First-principles data

Calculations on zinc-blende ZnTe(110) deposited on chalcopyrite CuInTe2(110) with r2SCAN+rVV10 (remark: this method missed its lab check) yield a ΔE_c (ZnTe relative to CuInTe2) of 0.77 eV.
Calculations on F-43m InAs(110) on I-42d CuGaTe2(110) with r2SCAN+rVV10 (remark: this method missed its lab check) yield a ΔE_c (InAs relative to CuGaTe2) of -1.06 eV.
With r2SCAN+rVV10 with dielectric-dependent hybrid r2SCAN band edges, we obtain for cubic CdSe(110) deposited on cubic GaSb(110) (remark: this method missed its lab check) a ΔE_c (CdSe relative to GaSb) of -0.45 eV.
With HSE06, we obtain for chalcopyrite CuAlTe2(110) deposited on cubic GaSb(110) (remark: this method missed its lab check) a ΔE_c (CuAlTe2 relative to GaSb) of 0.86 eV.
With r2SCAN+rVV10 with HSE06 band edges, we obtain for zinc-blende BeTe(110) deposited on cubic GaP(110) (remark: this method missed its lab check) a ΔE_c (BeTe relative to GaP) of 0.51 eV.
Calculations on chalcopyrite CuAlTe2(110) deposited on cubic InP(110) with r2SCAN+rVV10 with dielectric-dependent hybrid r2SCAN band edges (remark: this method missed its lab check) yield a ΔE_c (CuAlTe2 relative to InP) of 1.19 eV.
Calculations on chalcopyrite CuAlTe2(110) deposited on zinc-blende ZnTe(110) with r2SCAN+rVV10 with HSE06 band edges (remark: this method missed its lab check) yield a ΔE_c (CuAlTe2 relative to ZnTe) of 0.24 eV.
Calculations on tetragonal CuGaS2(110) deposited on cubic BeSe(110) with r2SCAN+rVV10 (remark: this method missed its lab check) yield a ΔE_c (CuGaS2 relative to BeSe) of -0.90 eV.
With r2SCAN+rVV10 with HSE06 band edges, we obtain for cubic AlAs(110) deposited on cubic GaP(110) (remark: this method missed its lab check) a ΔE_c (AlAs relative to GaP) of -0.21 eV.
Calculations on cubic InP(110) deposited on cubic CdSe(110) with r2SCAN+rVV10 (remark: this method missed its lab check) yield a ΔE_c (InP relative to CdSe) of 0.46 eV.
With r2SCAN+rVV10, we obtain for cubic Ge(110) deposited on cubic ZnSe(110) (remark: this method missed its lab check) a ΔE_c (Ge relative to ZnSe) of -0.05 eV. In experiments on the interface of Ge with ZnSe, the conduction band offset is 0.51 eV (ZnSe's edge is the higher, average of several measurements, amorphous and crystalline Ge, photoemission).
With r2SCAN+rVV10 with HSE06 band edges, we obtain for zinc-blende ZnTe(110) deposited on cubic CdS(110) (remark: this method missed its lab check) a ΔE_c (ZnTe relative to CdS) of 1.21 eV.
Calculations on hexagonal GaN(11-20) deposited on rhombohedral Bi2Te3(0001) with HSE06 (remark: this method missed its lab check) yield a ΔE_c (GaN relative to Bi2Te3) of 2.53 eV.
With r2SCAN+rVV10 with dielectric-dependent hybrid r2SCAN band edges, we obtain for tetragonal CuAlSe2(110) deposited on cubic AlP(110) (remark: this method missed its lab check) a ΔE_c (CuAlSe2 relative to AlP) of 0.41 eV.
With r2SCAN+rVV10 with dielectric-dependent hybrid r2SCAN band edges, we obtain for zinc-blende AlSb(110) deposited on chalcopyrite CuInTe2(110) (remark: this method missed its lab check) a ΔE_c (AlSb relative to CuInTe2) of 0.72 eV.
Calculations on tetragonal CuInSe2(110) deposited on cubic AlAs(110) with r2SCAN+rVV10 with dielectric-dependent hybrid r2SCAN band edges (remark: this method missed its lab check) yield a ΔE_c (CuInSe2 relative to AlAs) of -1.14 eV.
Calculations on zinc-blende AlSb(110) deposited on cubic CdSe(110) with r2SCAN+rVV10 (remark: this method missed its lab check) yield a ΔE_c (AlSb relative to CdSe) of 1.48 eV.
Calculations on cubic InAs(110) deposited on cubic CdSe(110) with HSE06 (remark: this method missed its lab check) yield a ΔE_c (InAs relative to CdSe) of -0.25 eV.
Calculations on F-43m SiC(110) on F-43m GaN(110) with HSE06 (remark: this method missed its lab check) yield a ΔE_c (SiC relative to GaN) of -0.08 eV. When the interface of SiC with GaN is measured, the conduction band offset is 0.62 eV (in size, on 6H-SiC, type-II).
With r2SCAN+rVV10, we obtain for cubic InP(100) deposited on cubic ZnSe(100), coincidence cell 2 (remark: this method missed its lab check) a ΔE_c (InP relative to ZnSe) of -0.72 eV.
With r2SCAN+rVV10 with HSE06 band edges, we obtain for F-43m GaAs(110) on F-43m BeTe(110) (remark: this method missed its lab check) a ΔE_c (GaAs relative to BeTe) of -0.73 eV.
Calculations on I-42d CuAlTe2(110) on F-43m CdSe(110) with r2SCAN+rVV10 with HSE06 band edges (remark: this method missed its lab check) yield a ΔE_c (CuAlTe2 relative to CdSe) of 1.60 eV.
With r2SCAN+rVV10, we obtain for cubic CdS(100) deposited on cubic CdSe(100), coincidence cell 4 (remark: this method missed its lab check) a ΔE_c (CdS relative to CdSe) of 0.16 eV.
With r2SCAN+rVV10 with HSE06 band edges, we obtain for F-43m GaAs(100) on F-43m ZnSe(100), fit 2 (remark: this method missed its lab check) a ΔE_c (GaAs relative to ZnSe) of -0.42 eV. In experiments on the interface of GaAs with ZnSe, the conduction band offset is 0.059 eV (in size, 298 K, transverse acoustoelectric voltage spectroscopy).
With r2SCAN+rVV10 with dielectric-dependent hybrid r2SCAN band edges, we obtain for cubic GaSb(110) deposited on cubic InAs(110) (remark: this method missed its lab check) a ΔE_c (GaSb relative to InAs) of 0.87 eV. When the interface of InAs with GaSb is measured, the conduction band offset is 0.88 eV (GaSb's edge is the higher, 300 K).
Calculations on zinc-blende ZnTe(110) deposited on zinc-blende AlSb(110) with HSE06 (remark: this method missed its lab check) yield a ΔE_c (ZnTe relative to AlSb) of 0.04 eV.
With r2SCAN+rVV10 with dielectric-dependent hybrid r2SCAN band edges, we obtain for cubic Si(110) deposited on tetragonal CuInS2(110) (remark: this method missed its lab check) a ΔE_c (Si relative to CuInS2) of 0.31 eV.
With r2SCAN+rVV10, we obtain for cubic InP(110) deposited on cubic Ge(110) (remark: this method missed its lab check) a ΔE_c (InP relative to Ge) of -0.12 eV. As measured, the interface of Ge with InP has a conduction band offset of 0.04 eV (Ge's edge is the higher, (110) face, amorphous Ge on InP(110), photoemission).
With r2SCAN+rVV10 with dielectric-dependent hybrid r2SCAN band edges, we obtain for cubic InP(110) deposited on tetragonal CuInSe2(110) (remark: this method missed its lab check) a ΔE_c (InP relative to CuInSe2) of 0.52 eV.
With HSE06, we obtain for cubic BeSe(110) deposited on tetragonal CuAlS2(110) (remark: this method missed its lab check) a ΔE_c (BeSe relative to CuAlS2) of 0.07 eV.
Calculations on I-42d CuInS2(110) on F-43m ZnSe(110) with r2SCAN+rVV10 (remark: this method missed its lab check) yield a ΔE_c (CuInS2 relative to ZnSe) of -0.74 eV.
Calculations on F-43m InP(100) on F-43m CdS(100), fit 2 with r2SCAN+rVV10 with dielectric-dependent hybrid r2SCAN band edges (remark: this method missed its lab check) yield a ΔE_c (InP relative to CdS) of -0.22 eV. Experiment gives the interface of InP with CdS a conduction band offset of 0.3 eV (in size, (100) face, crystalline CdS on InP(100), photoemission).